CdHgSTe (P3m1) / PBE / lattice constant a 4.443 Å / lattice constant c 7.312 Å / density 6.278 g/cm³ / mean distance to the nearest neighbour 2.663 Å / mean distance from Te to its 4 nearest neighbours 2.831 Å